DFT results

crystal; space group; method; result
As5B6N; P31m, No. 157; DFT (PBEsol); "v_L (polycrystal) 8.245 km s⁻¹; polycrystalline shear wave velocity 5.257 km s⁻¹; θ_D^el 749.9 K"
Ag2B2S2SeTe; C2, No. 5; MGGAC; directionally averaged hole effective mass (harmonic mean) 0.632 m_0